Computed values

DFT-PBEsol predicts that monoclinic SnGeTe₂ in No. 8 (+3.6% [001]/[010] shear strain) has a strain energy of 4.293 meV/atom and a stress in shear of 1.332 GPa. DFT-PBE gives chalcopyrite AgGaSe₂ (-3.6% biaxial strain parallel to (001), zero out-of-plane strain) a strain energy of 27.16 meV/atom and a mean biaxial stress (tension positive) of -4.940 GPa. DFT-PBE predicts that tetragonal NbAsO₅ in No. 129 (-1% [110] uniaxial strain) has a strain energy of 0.592 meV/atom and a uniaxial stress (tension positive) of -1.304 GPa. PET-OMat-S (machine-learned potential) predicts that orthorhombic LaAlO₃ in No. 74 ((001) in-plane biaxial strain of -3%) has a strain energy of 26.55 meV/atom and a mean biaxial stress (tension positive) of -13.48 GPa. PET-OMAD-S+D3(BJ) (machine-learned potential) gives orthorhombic LaTaO₄ (+3.6% biaxial strain parallel to (001), zero out-of-plane strain) (remark: doubtful) a strain energy of 25.82 meV/atom and a mean biaxial stress (tension positive) of 5.172 GPa. PET-OMAD-S (machine-learned potential) predicts that TaN in P-62m (+2% biaxial strain in the (0001) plane) has a strain energy of 17.05 meV/atom and a mean biaxial stress (tension positive) of 11.73 GPa. DFT-r2SCAN gives WTiCN in P-3m1 (-1.5% biaxial strain in the (0001) plane) (remark: doubtful: it includes the strain energy of another functional's geometry) a strain energy of 17.61 meV/atom. MACE-MPA-0+D3(BJ) (machine-learned potential) predicts that orthorhombic Ba₂CaTi₃O₉ in No. 38 ((001) in-plane biaxial strain of +0.75%) has a strain energy of 1.493 meV/atom and a mean biaxial stress (tension positive) of 2.498 GPa. PET-OMat-S (machine-learned potential) gives SiO2 in Cc (+3% uniaxial strain along [010]) a strain energy of 1.473 meV/atom and a uniaxial stress (tension positive) of 1.097 GPa. MACE-MPA-0+D3(BJ) (machine-learned potential) gives 1T-HfSe2 in P-3m1 (-1.5% biaxial strain in the (0001) plane) a strain energy of 4.341 meV/atom and a mean biaxial stress (tension positive) of -1.999 GPa. PET-OMat-S (machine-learned potential) predicts that rhombohedral MgFeO₃ in No. 148 (-2% [0001] uniaxial strain) has a strain energy of 2.236 meV/atom and a uniaxial stress (tension positive) of -3.422 GPa. PET-MAD-S 1.6 (machine-learned potential) predicts that K6ZnTe4 in P63mc (-2% biaxial strain in the (0001) plane) has a strain energy of 2.760 meV/atom and a mean biaxial stress (tension positive) of -0.605 GPa. DFT-r2SCAN predicts that rhombohedral AlH₃ in No. 167 ((10-10) in-plane biaxial strain of -1.5%) has a strain energy of 1.581 meV/atom and a mean biaxial stress (tension positive) of -1.993 GPa. SevenNet-l3i5+D3(BJ) (machine-learned potential) predicts that Al4TeSe2S in P3m1 (-1.6% uniaxial strain along [1-100]) has a strain energy of 1.226 meV/atom and a uniaxial stress (tension positive) of -0.950 GPa. PET-OMAD-S+D3(BJ) (machine-learned potential) gives a nanosheet of MgCdCl₄ (uniaxial ΔL/L_0 = +4% along the in-plane direction orthogonal to a shortest lattice vector) a strain energy of 6.090 meV/atom and a uniaxial stress as force per unit width (positive for tension) of 1.211 N/m. rigid-ion Morse (force field) predicts that tetragonal Ba₂ZrTiO₆ in No. 99 ((001) in-plane biaxial strain of -2.4%) (remark: doubtful) has a strain energy of 18.06 meV/atom and a mean biaxial stress (tension positive) of -9.162 GPa. Stillinger-Weber (force field) gives monoclinic HgZnS₂ in No. 8 (-3% [010] uniaxial strain) a strain energy of 4.730 meV/atom and a uniaxial stress (tension positive) of -1.959 GPa. MACE-MPA-0 (machine-learned potential) predicts that monoclinic Au₃Ag₂Sn in No. 12 (+2.4% biaxial strain parallel to (001), zero out-of-plane strain) has a strain energy of 12.46 meV/atom and a mean biaxial stress (tension positive) of 4.018 GPa. MACE-MPA-0 (machine-learned potential) gives tetragonal CoNi₂Ge₆ in No. 139 ((001) in-plane biaxial strain of +1%) a strain energy of 1.790 meV/atom and a mean biaxial stress (tension positive) of 1.792 GPa. PET-MAD-S 1.6 (machine-learned potential) gives monoclinic TaNb₄N₅ in No. 8 (-2% [001] uniaxial strain) a strain energy of 7.182 meV/atom and a uniaxial stress (tension positive) of -10.86 GPa. SevenNet-0 (machine-learned potential) predicts that monoclinic Pt₄Ni₄GeSi₇ in No. 6 (-3.6% biaxial strain parallel to (001), zero out-of-plane strain) has a strain energy of 42.43 meV/atom and a mean biaxial stress (tension positive) of -14.62 GPa. DFT-PBEsol predicts that trigonal GaAlSb₂ in No. 156 ((10-10) in-plane biaxial strain of -1.5%) has a strain energy of 4.440 meV/atom and a mean biaxial stress (tension positive) of -1.668 GPa. SevenNet-0 (machine-learned potential) gives trigonal MnFe₂ in No. 164 ((10-10) in-plane biaxial strain of +0.75%) a strain energy of 0.497 meV/atom and a mean biaxial stress (tension positive) of 0.975 GPa. DFT-PBEsol predicts that rhombohedral Na₂SnWO₆ in No. 148 ((0001) in-plane biaxial strain of +1.5%) has a strain energy of 4.139 meV/atom and a mean biaxial stress (tension positive) of 3.934 GPa.